Within PBEsol, a neutral Ge-on-C antisite (site 3 of 4) in Sn2Si3C4Ge [#8] (30-atom supercell, referenced to the pure elements) is found to have an E_form of 0.02 eV.
Within HSEsol, the neutral C vacancy (site 3 of 6) in PbSi5C6 [#156] (36 atoms per supercell) (remark: doubtful: the step to a band edge, which was taken from another method's bands, may not hold here) is found to have a computed highest occupied to lowest unoccupied eigenvalue gap of 0.000 eV.